Calculated properties

| Crystal | System | Functional | Mean length of the bonds involved in the stretch [Å] | Cartesian interatomic force constant along the bond [eV/Å²] | d(H···O) [Å] |
|---|---|---|---|---|---|
| low-cristobalite SiO2(101) (single-silanol coverage: 4.9 nm⁻²) | band of the O-H stretch of weakly hydrogen-bonded OH bonded to Si (the higher in wavenumber of 2 such; one mode per cell) at the reacting site before the step Hf-O-H* + TiCl4 → Hf-O-TiCl3* + HCl (earlier: HfCl4 binds at O-H and loses Cl as HCl, then H2O replaces the grafted group's Cl with OH, releasing HCl (three times)), supercell cross-section 1.6 nm² | r²SCAN+rVV10 | 0.964 | 49.1 | 2.57 |